Computed values

## Mo3CrC4 [Imm2]
DFT (PBEsol) results
density of states N(E) averaged over approximately EF ± 0.2 eV: 0.257 states/eV per atom

## Cu2NiAu3Ag3In6 [R3]
GAM results
remark: doubtful: it includes the strain energy of another functional's geometry
formation energy: 0.08 eV/atom

## Heusler Rh2NiSn, (110) surface plane, 4.3 Å film
HSE12 results
density of states N(E) averaged over approximately EF ± 0.2 eV: 0.217 states/eV per atom
spin polarisation in the vicinity of the Fermi level: 15.30 %
largest local magnetic moment (spin contribution): 1.543 μ_B

## RuCu4Ni4 [I4/mmm]
r2SCAN meta-GGA results
net magnetic moment μ: 0.49 Bohr magnetons per atom